Computed values

compound  case  theory  remark  ΔEB(O 1s) with respect to the pristine-film O average [eV]
amorphous InGaZnO4 generated with a cooling rate of 270 K/ps  O atom (neighbours Ga at 1.81 Å (which has 3 O), Zn at 2.00 Å (4 O), In at 2.07 Å (6 O); 2.91 Å from the defect) at interstitial H (charge -1; as H on metal; nearest metals Ga at 1.6 Å, Zn at 3.0 Å, In at 3.0 Å, Zn at 3.1 Å and Ga at 3.2 Å)  LAK ΔSCF on r²SCAN geometries  not checked against measurements; a learned potential made the glass; usually not the lowest form at this charge; includes a lasting rearrangement of the glass; without the cell's charged background, about 0.2 eV higher per unit of positive charge  -0.16